DFT results

DFT-PBEsol gives N diffusion along the coincidence interface of Mo(001) with TiN(001) (8:9 coincidence cell, rotation angle 45°, TiN strained by -0.7% and -0.7%) (remark: the same calculation in r2SCAN missed its lab check; an idealized interface) an activation energy for diffusion along [010] (including any defect formation energy) of 1.32 eV, an activation energy for diffusion along [1̄00] (including any defect formation energy) of 1.32 eV, an activation energy difference relative to bulk diffusion, along the easiest direction of 0.52 eV and a difference between grain-boundary and bulk activation energies plus segregation energy (lowest-barrier direction) of -1.34 eV.

RPBE gives diffusive transport of ruthenium along the Σ5[001](310) symmetric tilt GB in molybdenum (bcc) (remark: the same calculation in r2SCAN missed its lab check) an activation energy for diffusion along [001] (including any defect formation energy) of 2.23 eV, an activation energy for diffusion along [13̄0] (including any defect formation energy) of 2.23 eV, an activation energy difference relative to bulk diffusion, along the easiest direction of -1.26 eV and a difference between grain-boundary and bulk activation energies plus segregation energy (lowest-barrier direction) of -1.91 eV.

DFT (r2SCAN) gives P diffusion along the coincidence interface of Rh(111) with N-terminated TiN(111) (matched at 16:13 surface cells, rotated by 13.9°, TiN strained by -0.4% and -0.4%) (remark: this method missed its lab check; an idealized interface) an activation energy for diffusion along [1̄01] (including any defect formation energy) of 1.25 eV, an activation energy for diffusion along [12̄1] (including any defect formation energy) of 1.25 eV, an activation energy difference relative to bulk diffusion, along the easiest direction of -0.82 eV and a difference between grain-boundary and bulk activation energies plus segregation energy (lowest-barrier direction) of -1.84 eV.

DFT (r2SCAN) gives Sn diffusing along the Σ11 (113)[11̄0] STGB of fcc Rh (remark: this method missed its lab check) an activation energy for diffusion along [11̄0] (including any defect formation energy) of 2.32 eV, an activation energy for diffusion along [332̄] (including any defect formation energy) of 3.10 eV, an activation energy difference relative to bulk diffusion, along the easiest direction of -1.10 eV and a difference between grain-boundary and bulk activation energies plus segregation energy (lowest-barrier direction) of -1.39 eV.

DFT (r2SCAN) gives B diffusion along the coincidence interface of Cu(111) with bcc Ta(110) (14:10 interface supercell, azimuthal rotation 10.2°, misfit strain of 3.1% and -2.7% taken up by Ta) (remark: this method missed its lab check; an idealized interface) an activation energy for diffusion along [1̄01] (including any defect formation energy) of 1.45 eV, an activation energy for diffusion along [12̄1] (including any defect formation energy) of 1.45 eV, an activation energy difference relative to bulk diffusion, along the easiest direction of 0.49 eV and a difference between grain-boundary and bulk activation energies plus segregation energy (lowest-barrier direction) of -1.38 eV.

DFT-PBEsol predicts that Cl diffusing along the Ir(111)/TiN(111) CSL interface (N termination) (16:13 coincidence cell, rotation angle 13.9°, TiN strained by 0.8% and 0.8%) (remark: the same calculation in r2SCAN missed its lab check; an idealized interface) has an activation energy for diffusion along [1̄01] (including any defect formation energy) of 2.35 eV, an activation energy for diffusion along [12̄1] (including any defect formation energy) of 2.35 eV, an activation energy difference relative to bulk diffusion, along the easiest direction of -1.12 eV and a difference between grain-boundary and bulk activation energies plus segregation energy (lowest-barrier direction) of -4.73 eV.

DFT (r2SCAN) gives intergranular diffusion of Al along the Σ5 (001) twist grain boundary of fcc Cu (remark: this method missed its lab check) an activation energy for diffusion along [310] (including any defect formation energy) of 0.92 eV.

RPBE predicts that Si diffusion along the Σ13 (31-40)[0001] symmetric tilt grain boundary in hcp Ru (remark: the same calculation in r2SCAN missed its lab check) has an activation energy for diffusion along [0001] (including any defect formation energy) of 2.52 eV, an activation energy for diffusion along [57̄20] (including any defect formation energy) of 3.20 eV, an activation energy difference relative to bulk diffusion, along the easiest direction of -1.49 eV and a difference between grain-boundary and bulk activation energies plus segregation energy (lowest-barrier direction) of -2.86 eV.

DFT (r2SCAN) predicts that B diffusion along the Σ11 (113)[1-10] symmetric tilt grain boundary in bcc W (remark: this method missed its lab check) has an activation energy for diffusion along [11̄0] (including any defect formation energy) of 2.32 eV, an activation energy for diffusion along [332̄] (including any defect formation energy) of 5.62 eV, an activation energy difference relative to bulk diffusion, along the easiest direction of 0.63 eV and a difference between grain-boundary and bulk activation energies plus segregation energy (lowest-barrier direction) of -3.85 eV.

RPBE gives diffusive transport of oxygen along the Σ5[001](310) symmetric tilt GB in tantalum (bcc) (remark: the same calculation in r2SCAN missed its lab check) an activation energy for diffusion along [001] (including any defect formation energy) of 1.01 eV, an activation energy for diffusion along [13̄0] (including any defect formation energy) of 1.01 eV, an activation energy difference relative to bulk diffusion, along the easiest direction of 0.12 eV and a difference between grain-boundary and bulk activation energies plus segregation energy (lowest-barrier direction) of -0.32 eV.

RPBE gives diffusion of Ge along the Rh(111)–α-Al₂O₃(0001) coincidence boundary, Al₂O₃ being Al-terminated (3:1 coincidence cell, rotation angle 30°, Al₂O₃ strained by -2.2% and -2.2%) (remark: the same calculation in r2SCAN missed its lab check; an idealized interface; the cell's two interfaces act on each other across the thin layer) an activation energy for diffusion along [1̄01] (including any defect formation energy) of 1.80 eV, an activation energy for diffusion along [12̄1] (including any defect formation energy) of 1.80 eV, an activation energy difference relative to bulk diffusion, along the easiest direction of -1.06 eV and a difference between grain-boundary and bulk activation energies plus segregation energy (lowest-barrier direction) of -1.36 eV.

DFT-PBEsol predicts that Cu diffusing along the Σ11 (113)[11̄0] STGB of fcc Ir (remark: the same calculation in r2SCAN missed its lab check) has an activation energy for diffusion along [11̄0] (including any defect formation energy) of 2.98 eV, an activation energy for diffusion along [332̄] (including any defect formation energy) of 4.06 eV, an activation energy difference relative to bulk diffusion, along the easiest direction of -1.38 eV and a difference between grain-boundary and bulk activation energies plus segregation energy (lowest-barrier direction) of -1.61 eV.

DFT (r2SCAN) predicts that C diffusion along the coincidence interface of Ru(0001) with N-terminated wurtzite AlN(000-1) (4:3 coincidence cell, rotation angle 30°, AlN strained by 0.5% and 0.5%) (remark: this method missed its lab check; an idealized interface) has an activation energy for diffusion along [21̄1̄0] (including any defect formation energy) of 1.55 eV, an activation energy for diffusion along [011̄0] (including any defect formation energy) of 1.55 eV, an activation energy difference relative to bulk diffusion, along the easiest direction of 0.09 eV and a difference between grain-boundary and bulk activation energies plus segregation energy (lowest-barrier direction) of -0.63 eV.

RPBE predicts that F diffusion along the coincidence interface of W(110) with N-terminated TiN(111) (matched at 14:13 surface cells, rotated by 0.8°, TiN strained by 0.8% and -2.2%) (remark: the same calculation in r2SCAN missed its lab check; an idealized interface; metastable, as the host can rebuild around the defect) has an activation energy for diffusion along [1̄11] (including any defect formation energy) of 3.23 eV, an activation energy for diffusion along [11̄2] (including any defect formation energy) of 3.23 eV, an activation energy difference relative to bulk diffusion, along the easiest direction of 2.09 eV and a difference between grain-boundary and bulk activation energies plus segregation energy (lowest-barrier direction) of -1.44 eV.